Crystal, Case, Method, Remark, "H–Pd bond length at the defect (64-site supercell, single k-point) [angstrom]"
diamond cubic elemental silicon, "(Pd_Si–H_i) defect complex, charge -1, C1 but nearly Cs symmetry", PBEsol at r²SCAN's lattice, the structure may be metastable in r2SCAN; the ground state's spin is unsure, 1.628